Computed values

According to B3PW91, TiAlLaO5 [C2/c] (biaxial ε_∥ = +3%, (001) plane) has a computed band-gap energy of 5.4 eV. At the PBEsol0 level, Ti2PbBaO6 [Amm2] shows a computed band-gap energy of 3.8 eV. At the HSE level, RhIrMn3Te8 [Cm] (pressure: 4 GPa) (remark: doubtful: it relaxed to a cell whose proportions differ from the given one's by over 8%) shows a computed band-gap energy of 0.0 eV. At the MGGAC level, coesite (silicon(IV) oxide) [C2/c] shows a computed band-gap energy of 7.0 eV. In experiments on SiO2 (quartz, P3121), the band gap is 9.0 eV (approximate). According to GGA-PBEsol, Co4NbTi2Ge4 [Immm] has a computed band-gap energy of 0.0 eV. According to DFT-LDA, Pt4Ba2GeSb3 [P-4m2] has a computed band-gap energy of 0.0 eV. According to r²SCAN, Zn4Cd2S5Te [P3] (biaxial ε_∥ = -3%, (0001) plane) has a computed band-gap energy of 2.0 eV. According to DFT-LDA, RbKCdO2 [I4mm] (-3% biaxial strain in the (001) plane) has a computed band-gap energy of 1.6 eV. According to GW (G0W0 from PBEsol), C8H2Cl4O4 [C2/m] has a computed band-gap energy of 5.9 eV. At the vdW-DF-C09 level, Ni2La3N6 [I4/mmm] (pressure: 3 GPa) shows a computed band-gap energy of 0.0 eV. According to OFR2, Sc4CPb2 [I4/mmm] has a computed band-gap energy of 0.0 eV. At the HISS level, MoCr3Nb2 [R-3m] shows a computed band-gap energy of 0.0 eV. At the AM05 level, ordered Mg0.5Zn0.5S [P3m1] shows a computed band-gap energy of 2.4 eV. According to HSE, HgMg5Se4Te2 [P3m1] has a computed band-gap energy of 1.4 eV. At the r²SCAN level, AuPTe [Cm] (ε_[010] = -2.4%, uniaxial) (remark: doubtful: it relaxed to a cell whose proportions differ from the given one's by over 8%) shows a computed band-gap energy of 0.0 eV. According to HSE, Hf3Y4Si3O18 [Cm] (with the lattice vectors of Y4Hf3Ti3O18) has a computed band-gap energy of 5.1 eV.